Computed values

| compound | space group | theory | result | lab value |
|---|---|---|---|---|
| Mg2Hg2Zn3CuS8 | Pm | r2SCAN | theoretical density 4.663 g/cm^3; average nearest-neighbor distance 2.378 Å; length of lattice vector a 6.794 Å; cell parameter along the b axis 3.907 Å; c-axis lattice parameter 13.14 Å; lattice angle β of the conventional cell 99.64 deg | - |
| rhombohedral Ni₂Np | R-3m, No. 166 | PBEsol+SOC | magnetization M 0.0 μB per atom | Ni2Np (Fd-3m): saturation moment per atom 0.4 μB |